First-principles data

crystal	symmetry	case	functional	result
MgCu9Sn2	C2/m	neutral copper antisite on the tin site (Cu_{Sn}), relative to the pure elements, supercell of 36 atoms	r²SCAN	defect formation enthalpy ΔHf 0.3 eV
InAlPSb	P3m1	neutral indium vacancy (V_{In}), 36-atom simulation cell	vdW-DF3-opt1	mean density of states in a window of roughly ±0.4 eV centred on EF 0.190 states/eV per atom